First-principles data

Formula  Space group  Case  Theory  Remark  Calculated VBM–CBM gap [eV]  measured
ZrRb2F6  P-3m1, No. 164  -  DFT (r2SCAN)  -  7.5  -
B2PSb  P3m1  (11-20) surface, 8.7 Å film  DFT (PBE)  -  0.4  -
In2SbBi  P21/m, No. 11  (010) face, 4.8 Å thick layer  DFT (LDA)  -  0.0  -
AlGa2Sb3  C2221, No. 20  (110) face, 17.4 Å thick layer  HSE06@PBE  -  0.9  -
AlVLi2O4  -  film with its surfaces parallel to the (100) planes, ~10 Å thick, indexed on the ordered crystal's axes, outermost V replaced by Co  DFT (r2SCAN)  doubtful: the gap is so narrow that the bands may be crossed or inverted  0.1  -
BiSbSeTe2  Cm, No. 8  -  hybrid DFT (HSE06)  -  0.8  -
ZnMgO2  P3m1, No. 156  -  PBE+D3(BJ)  -  1.8  Mg0.5Zn0.5O (alloy): band gap = 4.5 eV (film, metastable solid solution)
ZrGa3  -  (100) film, about 10 Å thick, with Cd for the outermost Ga  DFT (PBEsol)  -  0.0  -
GaAlAs2  -  (11-20) film, about 10 Å thick ({110} on the underlying cubic axes), with Sb for the outermost As  PBE0@PBE  -  1.6  -
L12 SnPd3  Pm-3m, No. 221  (111) face, 9.3 Å thick layer  RPBE  -  0.0  -
HgSnSe2  Cm, No. 8  two-dimensional crystal, 1 monolayer  r2SCAN+D3(BJ)  -  1.6  -
AlN  F-43m  -  DFT (LDA)  -  3.2  band gap = 5.34 eV (zinc blende, indirect)